{"compound": "hafnium diarsenide", "space_group": "P4/nmm", "method": "SevenNet-l3i5 (machine-learned potential)", "second-order elastic constant C44 [GPa]": 22.41, "Poisson's ratio (Hill)": 0.346, "aggregate compressional wave velocity VP [km/s]": 4.042, "vt (polycrystal) [km/s]": 1.962, "Debye temperature ΘD from the average sound velocity [K]": 246.0}
{"compound": "Gd3As2Bi", "space_group": "P-3m1", "method": "MACE-MPA-0 (machine-learned potential)", "second-order elastic constant C44 [GPa]": 52.98, "Poisson's ratio (Hill)": 0.263, "aggregate compressional wave velocity VP [km/s]": 3.709, "vt (polycrystal) [km/s]": 2.102, "Debye temperature ΘD from the average sound velocity [K]": 230.0}